Calculated properties

compound & symmetry & functional & result \\
\hline
MgAuGa3 & P21/m & r²SCAN & interband ε2 (3 eV) 15; interband ε2 (5 eV) 3.3 \\
Sr10Si10O & Immm & r²SCAN & interband ε2 (0.5 eV) 16; interband ε2 (0.75 eV) 11; interband ε2 (1 eV) 7.3; interband ε2 (1.25 eV) 6.5; interband ε2 (1.5 eV) 8.1; interband ε2 (2 eV) 11 \\
Sr$_{3}$Ru$_{4}$Sn$_{4}$ & #217 & r²SCAN & interband ε2 (0.5 eV) 68; interband ε2 (0.75 eV) 28; interband ε2 (1 eV) 28; interband ε2 (1.25 eV) 21; interband ε2 (1.5 eV) 15; interband ε2 (2 eV) 11 \\
La$_{6}$CoGa$_{2}$ & #189 & r²SCAN & interband ε2 (0.5 eV) 98; interband ε2 (0.75 eV) 85; interband ε2 (1 eV) 55; interband ε2 (1.25 eV) 39; interband ε2 (1.5 eV) 30; interband ε2 (2 eV) 24 \\
Sc$_{2}$C (discandium carbide) & #164 & r²SCAN & interband ε2 (0.5 eV) 27; interband ε2 (0.75 eV) 18; interband ε2 (1 eV) 16; interband ε2 (1.25 eV) 11; interband ε2 (1.5 eV) 11; interband ε2 (2 eV) 8.3 \\
ScZr$_{4}$Se$_{8}$ & #166 & r²SCAN & interband ε2 (0.5 eV) 7.2; interband ε2 (0.75 eV) 5.6; interband ε2 (1 eV) 1.6; interband ε2 (1.25 eV) 1.6; interband ε2 (1.5 eV) 4.0; interband ε2 (2 eV) 6.9 \\
Ag$_{7}$Au$_{2}$ & #189 & r²SCAN & interband ε2 (0.5 eV) 113; interband ε2 (0.75 eV) 35; interband ε2 (1 eV) 16; interband ε2 (1.25 eV) 8.0; interband ε2 (1.5 eV) 4.3; interband ε2 (2 eV) 1.7 \\
MgPtZn2 & Pnma & r²SCAN & interband ε2 (3 eV) 10; interband ε2 (5 eV) 5.2 \\